O-precovered Mo(110) (θ = 0.5 ML, threefold hollows, 2×1 structure), reaction Ru(EtCp)2 → C14H17Ru* + H* (by C-H scission, on the surface's metal atoms; Ru(EtCp)2 = bis(ethylcyclopentadienyl)ruthenium) at a full inhibitor layer of aniline (bound by aniline → C6H6N* + ½ H2; 3.9 per nm²), less one molecule per cell,, 1.82 nm² cell, gas at 10 Pa by transition-state theory on rev-vdW-DF2//r2SCAN+rVV10 (remark: not checked against measurements; assumes that the H is carried off; with estimated vibrations) -> log₁₀ of the net reaction rate per surface site (s⁻¹) at 150 °C, side reactions ignored -10.5, log₁₀ of the net reaction rate per surface site (s⁻¹) at 250 °C, side reactions ignored -8.7, log₁₀ of the net reaction rate per surface site (s⁻¹) at 350 °C, side reactions ignored -7.4
bare Cu(111) surface, reaction [C12H28NSi]* + HfCp(NMe2)3 → NMe2* + [C12H28NSi]Hf(C5H5)(NMe2)2* (HfCp(NMe2)3 = (cyclopentadienyl)tris(dimethylamido)hafnium) at a full inhibitor layer of (dimethylamino)dimethyl(octyl)silane (bound by SiMe2(nOct)(NMe2) → SiC12H28N* + ½ H2; 1.3 per nm²), 1.48 nm² cell, gas at 10 Pa by transition-state theory on r2SCAN+rVV10 (remark: not checked against measurements; the product can fall back, so it assumes a further step that takes 1 s; with estimated vibrations) -> log₁₀ of the net reaction rate per surface site (s⁻¹) at 150 °C, side reactions ignored -23.3, log₁₀ of the net reaction rate per surface site (s⁻¹) at 250 °C, side reactions ignored -21.2, log₁₀ of the net reaction rate per surface site (s⁻¹) at 350 °C, side reactions ignored -20.3